| Compound | Symmetry | Case | Theory | Result |
|---|---|---|---|---|
| wurtz-kesterite Li2ZnSnS4 | - | - | r2SCAN | net magnetic moment μ 0.00 μ_B/atom |
| TiGa2 | I41/amd | - | r2SCAN | formation energy per atom -0.48 eV atom⁻¹ |
| CuMn2V3(PO4)6 | No. 1 | - | HSE06 | formation energy per atom -2.29 eV atom⁻¹ |
| cubic antiperovskite Sr3SbN | - | - | r²SCAN+rVV10 | shear modulus G 43 GPa; Young's modulus 101 GPa |
| Ca5P3H | P63/mcm | (0001) surface | r²SCAN+rVV10 | ionization potential (IP) 2.86 eV |
| MgV2O5 | No. 63 | - | r²SCANh | energy gap at the r²SCANh level 3.07 eV; ΔEg (smallest vertical gap minus band gap, r²SCANh) 0.03 eV |
| NdErFe17 | R3m | - | r2SCAN | formation energy per atom 0.03 eV atom⁻¹ |
| Cu2SiSe3 | No. 9 | - | r2SCAN | volume 20.7 A^3/atom |
| Si2BP | No. 160 | - | r2SCAN | volume 15.8 A^3/atom |
| CaNi5 | No. 191 | (30-31)-oriented surface | r2SCAN | surface energy per unit area 1.79 J/m2 |
| Hf5Co | No. 63 | (100)-oriented surface, non-spin-polarized | r2SCAN | surface energy per unit area 2.04 J/m2 |
| Na3BiO4 | P2/c | - | r2SCAN | bulk modulus B0 69 GPa |